DFT results

LaIrGe<sub>3</sub> (I4mm, #107), As dopant on a Ge site (5-fold site), 1 of 15 replaced
functional: GGA-PBE
substitutional energy: -0.15 eV